r2SCANh run on monoclinic Sr8Bi11AsO38 (No. 3) finished: calculated energy gap including spin-orbit interaction = 1.51 eV, crystal density = 6.88 g/cm^3, formation energy with respect to competing phases = 91 meV/atom
r2SCANh run on rhombohedral Y18Cu6TiSi5S42 (No. 146) finished: calculated energy gap including spin-orbit interaction = 2.48 eV, crystal density = 4.03 g/cm^3, formation energy with respect to competing phases = 7 meV/atom
HSE run on tetragonal Hf24Si7CO64 (No. 111) finished: calculated energy gap including spin-orbit interaction = 6.14 eV
r2SCANh run on InGa35N36 (P3m1) finished: calculated energy gap including spin-orbit interaction = 3.00 eV, crystal density = 6.20 g/cm^3, formation energy with respect to competing phases = 6 meV/atom
r2SCANh run on cubic Sr16TiGe15O48 (No. 225) finished: calculated energy gap including spin-orbit interaction = 2.42 eV, crystal density = 6.27 g/cm^3, formation energy with respect to competing phases = 71 meV/atom
r2SCAN+U run on BeNi7Sn8(BO3)16 (R-3) finished: calculated energy gap including spin-orbit interaction = 4.07 eV
r2SCANh run on Cu16MgZn7Ge8S32 (P-42m) finished: calculated energy gap including spin-orbit interaction = 1.54 eV, crystal density = 4.33 g/cm^3, formation energy with respect to competing phases = 3 meV/atom
r2SCANh run on GaAl15Si8Se8 (C2) finished: calculated energy gap including spin-orbit interaction = 1.92 eV, crystal density = 2.96 g/cm^3, formation energy with respect to competing phases = 71 meV/atom
r2SCANh run on Ag8Cd15Ga8SnS32 (P1) finished: calculated energy gap including spin-orbit interaction = 1.65 eV, crystal density = 4.68 g/cm^3, formation energy with respect to competing phases = 15 meV/atom
HSE run on SrPt7(SO4)8 (P-1) finished: calculated energy gap including spin-orbit interaction = 3.50 eV, crystal density = 4.97 g/cm^3, formation energy with respect to competing phases = 39 meV/atom
HSE06 (with r2SCAN's spin-orbit coupling added) run on triclinic Cd7Zn8SnTe12Se4 (No. 1), gap: HSE06, wavelength: 589, thickness: 500 finished: calculated energy gap including spin-orbit interaction = 0.90 eV, calculated band gap indirectness with SOC (E_dir − Eg) = 0.69 eV
HSE run on monoclinic Al16SbAs15S48 (No. 8) finished: calculated energy gap including spin-orbit interaction = 1.86 eV
HSE run on Ga11Si36BC36N12 (Cm) finished: calculated energy gap including spin-orbit interaction = 3.63 eV
HSEsol run on Mg8Cd8OTe8Se7 (P1) finished: calculated energy gap including spin-orbit interaction = 0.98 eV, crystal density = 4.85 g/cm^3, formation energy with respect to competing phases = 139 meV/atom
r2SCANh run on triclinic NaAg7B24O40 (No. 1) finished: calculated energy gap including spin-orbit interaction = 3.76 eV, crystal density = 4.21 g/cm^3, formation energy with respect to competing phases = 8 meV/atom
HSE run on monoclinic Sc15InTa16O64 (No. 5) finished: calculated energy gap including spin-orbit interaction = 5.71 eV
r2SCANh run on Mg15BeGe8Si8N32 (P1) finished: calculated energy gap including spin-orbit interaction = 4.02 eV, crystal density = 3.88 g/cm^3, formation energy with respect to competing phases = 63 meV/atom
HSE run on triclinic Cs8PbMg3(SeO4)8·24H2O (No. 2) finished: calculated energy gap including spin-orbit interaction = 5.50 eV
HSE run on triclinic LuY35Mo6O72 (No. 1) finished: calculated energy gap including spin-orbit interaction = 3.62 eV
HSE run on triclinic PbPt7(SO4)8 (No. 2) finished: calculated energy gap including spin-orbit interaction = 2.99 eV, crystal density = 5.20 g/cm^3, formation energy with respect to competing phases = 37 meV/atom
r2SCANh run on triclinic CaCd15Be8O24 (No. 1) finished: calculated energy gap including spin-orbit interaction = 2.07 eV, crystal density = 6.30 g/cm^3, formation energy with respect to competing phases = 89 meV/atom
HSE run on triclinic ScZn8In7P8S8 (No. 1) finished: calculated energy gap including spin-orbit interaction = 1.86 eV, crystal density = 4.21 g/cm^3, formation energy with respect to competing phases = 94 meV/atom
r2SCANh run on monoclinic CdZn31O16Se16 (No. 5) finished: calculated energy gap including spin-orbit interaction = 1.72 eV, crystal density = 5.76 g/cm^3, formation energy with respect to competing phases = 114 meV/atom
HSE06+D3 run on monoclinic Y12In11AsS36 (No. 6) finished: calculated energy gap including spin-orbit interaction = 2.30 eV, crystal density = 3.75 g/cm^3, formation energy with respect to competing phases = 139 meV/atom
HSEsol run on triclinic PbMg7Cd8Te8Se8 (No. 1) finished: calculated energy gap including spin-orbit interaction = 1.87 eV, crystal density = 4.98 g/cm^3, formation energy with respect to competing phases = 79 meV/atom
HSEsol run on rhombohedral LiTlZn14Ti16O48 (No. 146) finished: calculated energy gap including spin-orbit interaction = 4.36 eV, crystal density = 5.51 g/cm^3, formation energy with respect to competing phases = 46 meV/atom
HSEsol run on monoclinic La15Mo8SbO48 (No. 8) finished: calculated energy gap including spin-orbit interaction = 3.86 eV, crystal density = 5.55 g/cm^3, formation energy with respect to competing phases = 83 meV/atom
r2SCANh run on cubic SrMg15C8 (No. 216) finished: calculated energy gap including spin-orbit interaction = 1.56 eV, crystal density = 2.70 g/cm^3, formation energy with respect to competing phases = 280 meV/atom
HSE run on monoclinic AlSn16(BF4)7F28 (No. 8) finished: calculated energy gap including spin-orbit interaction = 5.10 eV
r2SCANh run on triclinic InGa24Al7N32 (No. 1) finished: calculated energy gap including spin-orbit interaction = 3.50 eV, crystal density = 5.62 g/cm^3, formation energy with respect to competing phases = 9 meV/atom
r2SCANh run on triclinic Mg8Cd8O15Te (No. 1) finished: calculated energy gap including spin-orbit interaction = 1.98 eV, crystal density = 6.27 g/cm^3, formation energy with respect to competing phases = 236 meV/atom
HSEsol run on triclinic In3Al8BiSb12 (No. 1) finished: calculated energy gap including spin-orbit interaction = 0.63 eV, crystal density = 5.00 g/cm^3, formation energy with respect to competing phases = 49 meV/atom